With Stillinger-Weber (force field), we obtain for ordered Cd0.25Hg0.75S0.5Se0.5 (space group No. 156) a G_VRH of 24.36 GPa, a modulus of elasticity (Hill average) of 64.30 GPa, an elastic modulus C11 of 94.65 GPa, an elastic modulus C12 of 44.72 GPa, an elastic modulus C13 of 39.68 GPa and an elastic modulus C33 of 97.22 GPa.